crystal & symmetry & system & method & remark & result \\
\hline
Sr$_2$AgGa & Amm2 & (0 1 0)-oriented surface, 9.1 Å thick film & HSE06 & doubtful & density of states within about 0.2 eV of the Fermi energy 0.573 states/eV per atom \\
ZrIrPdAl & F-43m & (110) surface, 9.0 Å film & PBEsol & - & density of states within about 0.2 eV of the Fermi energy 0.627 states/eV per atom \\
1T-NbTe$_2$ & P$\bar{3}$m1 & two-dimensional crystal, 2 layers thick & rVV10 & - & density of states within about 0.2 eV of the Fermi energy 0.684 states/eV per atom \\
TiSi & - & slab model of the (010) surface, film thickness ~8 Å & LDA & - & density of states within about 0.2 eV of the Fermi energy 0.868 states/eV per atom \\
NbNiSi & P4/nmm & (1 0 0)-oriented surface, 8.8 Å thick film & PBEsol & - & density of states within about 0.2 eV of the Fermi energy 0.949 states/eV per atom \\
Co$_5$Ge$_3$ & P6$_3$/mcm & (10$\bar{1}$1)-oriented surface, 9.3 Å thick film & r²SCAN+rVV10 & - & density of states within about 0.2 eV of the Fermi energy 0.450 states/eV per atom; electron spin polarization in an energy window around E$_F$ -22.83 %; highest spin moment of any atom 1.753 μ_B \\
BaPtAl$_2$ & Cmcm & - & PBEsol & - & density of states within about 0.2 eV of the Fermi energy 0.599 states/eV per atom; Voigt–Reuss–Hill shear modulus 29.11 GPa; Hill-averaged Young's modulus 75.20 GPa; Poisson's ratio (Hill) 0.292; speed of sound (longitudinal, polycrystalline) 3.822 km s⁻¹; shear sound speed (polycrystalline) 2.072 km s⁻¹ \\
Zr$_6$C$_5$ & C2/m & (1 1 0)-oriented surface, 4.7 Å thick film & LDA & - & density of states within about 0.2 eV of the Fermi energy 0.785 states/eV per atom \\
TiCo$_2$Al$_2$ & R3m & - & LDA & - & density of states within about 0.2 eV of the Fermi energy 1.088 states/eV per atom; electron spin polarization in an energy window around E$_F$ -7.27 %; highest spin moment of any atom 0.502 μ_B \\
MgFe$_2$ & P6$_3$/mmc & (10$\bar{1}$0)-oriented surface, 4.1 Å thick film & PBEsol & - & density of states within about 0.2 eV of the Fermi energy 0.801 states/eV per atom; electron spin polarization in an energy window around E$_F$ -36.93 %; highest spin moment of any atom 2.562 μ_B \\
UAu$_2$Al$_2$ & Cmme & (1 1 0)-oriented surface, 8.5 Å thick film & rVV10 & not the ground state & density of states within about 0.2 eV of the Fermi energy 1.172 states/eV per atom; electron spin polarization in an energy window around E$_F$ 45.50 % \\
CrIr3 & Pm-3m & - & PBEsol & - & density of states within about 0.2 eV of the Fermi energy 0.711 states/eV per atom; Fermi velocity averaged over the Fermi surface 5.639 10⁵ m/s; electron spin polarization in an energy window around E$_F$ 40.57 %; highest spin moment of any atom 1.637 μ_B \\